DFT results

We ran r2SCAN on Fe3Pt5 [#72] and found that its calculated energy gap is 0.00 eV.
We ran r2SCAN+rVV10 on Ba5Mg2Sb5F [#63] and found that its electric field gradient (EFG) Vzz at magnesium nuclei is -0.73 ×10²¹ V/m², its magnesium electric field gradient (EFG) asymmetry parameter is 0.93, its absolute value of the nuclear quadrupole coupling constant of magnesium is 3.52 MHz, its highest-frequency Mg NQR line is 0.940 MHz, its electric field gradient (EFG) Vzz at fluorine nuclei is 1.37 ×10²¹ V/m² and its fluorine electric field gradient (EFG) asymmetry parameter is 0.24.
When V3Cr3As2 [#155] is calculated with r2SCAN, the saturation magnetization is 0.11 T and the spin polarization at the Fermi level is 3 %.
When Zr3Cu9Al2 [Immm] is calculated with r2SCAN, the V/N is 14.5 Å3/atom.
When Ag3Zn13 [Amm2] is calculated with r2SCAN, the width of the hyperbolic region is 0.00 eV and the average interband ε₂ between 800 and 2500 nm is 66.
When CaZrSb [#139] is calculated with r2SCAN+rVV10, the CIELAB lightness is 65, the redness (a*) is 1, the b* value is -2 and the CIELAB chroma C* is 2.
We ran r2SCAN on Nb2P4O15 [#4] and found that its average Bader volume per Nb atom is 9.5 Å³, its average Bader volume per P atom is 2.8 Å³ and its average Bader volume per O atom is 16.8 Å³.
We ran r2SCAN on NbWMn4 [#216] and found that its density of electronic states at εF is 1.18 per eV per atom.
We ran r2SCAN on Ti3CoN [#63] and found that its real relative permittivity (n² − k²) at 633 nm is 3.7 and its imaginary part of the dielectric function at 633 nm is 21.
We ran r2SCAN+rVV10 on Ba3Ta2Se8 [#3] and found that its effective electron mass at 10° to the [101] direction is 0.42 m_e, its electron effective mass along b is 0.47 m_e and its effective electron mass at 8° to the [10−1] direction is 0.70 m_e.
When PbAuO2 [P-1] is calculated with r2SCAN, the electron density-of-states effective mass is 0.93 m_e, the effective conduction band density of states (300 K) is 2.3e+19 cm⁻³, the energy distance from the lowest conduction band to the next is 2.49 eV, the hole eff. mass is 0.79 m_e, the m*_DOS,h is 0.96 m_e and the effective density of states in the valence band at room temperature is 2.3e+19 cm⁻³.
When ThSiH [#63] is calculated with r2SCAN, the density of electronic states at εF is 0.41 per eV per atom.
When epsilon-GaTe [#187] is calculated with r2SCAN+rVV10, the E_f is -0.41 eV atom⁻¹. Measurements on GaTe (C2/m) find a formation enthalpy of -78.8 kJ/mol (298 K, calorimetry).
We ran r2SCAN on Pt2SnSi [Pmmn] and found that its avg. Bader charge (Pt) is -1.02 e, its avg. Bader charge (Sn) is 0.84 e and its avg. Bader charge (Si) is 1.19 e.
We ran r2SCAN on Hf2CoAs2 [#194] and found that its number of 4p electrons per arsenic atom in filled states is 3.8 and its occupied As 4p band centre relative to EF is -4.65 eV.
We ran r2SCAN on Sc5Mg3 [#65] and found that its number of 3d electrons per scandium atom in filled states is 2.0 and its occupied Sc 3d band centre relative to EF is -0.90 eV.